First-principles data

## LaBiO$_2$Te (I4mm, no. 107)
r2SCAN meta-GGA results
lattice constant a: 4.070 Å
lattice parameter c: 12.87 Å
density ρ: 7.904 g/cm3
nearest-neighbor distance averaged over all atoms: 2.572 Å

## L10 VPt, +2% uniaxial strain along [001]
r2SCAN meta-GGA results
average lateral strain: -0.462 %

## PtCuAsS2 (Cmc21)
r2SCAN meta-GGA results
density of electronic states g(E) within roughly 0.4 eV on either side of the Fermi level: 0.182 states/eV per atom
maximum phonon frequency at Γ (simulation cell): 370.7 cm-1

## Hf$_3$TaN$_4$ (P4/mmm, no. 123)
HSE06 hybrid DFT results
calculated band gap: 0.00 eV